DFT results

1. BiSbTe₃ [P2/m, no. 10], substitutional nickel impurity at the bismuth site (Ni_Bi), alloy with ordered site occupancies: r2SCAN+rVV10 nearest-neighbour distance dNN of Ni (neighbour: Te), charge -1 2.70 angstrom, off-center displacement of Ni (charge state -1) 0.23 angstrom, nearest-neighbour distance dNN of Ni (neighbour: Te), charge -3 2.46 angstrom, off-center displacement of Ni (charge state -3) 1.92 angstrom